First-principles data

Task: estimate the r2SCAN meta-GGA result for Ga2HfMn [P4/mmm, no. 123].
Answer: interband ε2 (0.5 eV) 55, interband ε2 (0.75 eV) 46, interband ε2 (1 eV) 40, interband ε2 (1.25 eV) 33, interband ε2 (1.5 eV) 26 and interband ε2 (2 eV) 19

Task: estimate the r2SCAN meta-GGA result for tetragonal MnCuAs [P4/nmm].
Answer: interband ε2 (3 eV) 16 and interband ε2 (5 eV) 8.3

Q: What does r2SCAN meta-GGA give for Pt9TiY2 [P4/mmm, no. 123]?
A: The interband ε2 (0.5 eV) is 21, the interband ε2 (0.75 eV) is 16, the interband ε2 (1 eV) is 22, the interband ε2 (1.25 eV) is 31, the interband ε2 (1.5 eV) is 30 and the interband ε2 (2 eV) is 34.

Task: estimate the r2SCAN meta-GGA result for LiSmCu2P2 [P-3m1].
Answer: interband ε2 (0.5 eV) 3.3, interband ε2 (0.75 eV) 10, interband ε2 (1 eV) 14, interband ε2 (1.25 eV) 17, interband ε2 (1.5 eV) 16 and interband ε2 (2 eV) 14

Q: What does r2SCAN meta-GGA give for ScAgGa2 [Pnma]?
A: The interband ε2 (3 eV) is 17 and the interband ε2 (5 eV) is 8.4.

Task: estimate the r2SCAN+rVV10 result for ordered GeTe0.5Se0.5 [Pm, no. 6].
Answer: interband ε2 (3 eV) 16 and interband ε2 (5 eV) 6.3

Task: estimate the r2SCAN meta-GGA result for Ti3FeB7 [Cmcm].
Answer: interband ε2 (3 eV) 15 and interband ε2 (5 eV) 9.7

Q: What does r2SCAN meta-GGA give for B4PuZr [P6/mmm, no. 191]?
A: The interband ε2 (3 eV) is 14 and the interband ε2 (5 eV) is 10.

Q: What does r2SCAN+rVV10 give for AsBaPd [I41md, no. 109]?
A: The interband ε2 (3 eV) is 5.3 and the interband ε2 (5 eV) is 5.9.

Q: What does r2SCAN meta-GGA give for TiPd2 [Immm]?
A: The interband ε2 (3 eV) is 29 and the interband ε2 (5 eV) is 8.8.

Task: estimate the r2SCAN meta-GGA result for MgCuZn3 [Cmcm].
Answer: interband ε2 (3 eV) 8.1 and interband ε2 (5 eV) 3.2

Q: What does r2SCAN meta-GGA give for Cu4Pd3Sc2 [C2/m, no. 12]?
A: The interband ε2 (0.5 eV) is 51, the interband ε2 (0.75 eV) is 41, the interband ε2 (1 eV) is 29, the interband ε2 (1.25 eV) is 20, the interband ε2 (1.5 eV) is 15 and the interband ε2 (2 eV) is 17.